DFT results

r²SCAN predicts that WMgN2 (P21/m, #11) has a formation energy per atom of -0.83 eV per atom.
r²SCAN predicts that MgTl2B4O10 (P21/c, #14) has an atomic volume of 9.1 Å^3/atom.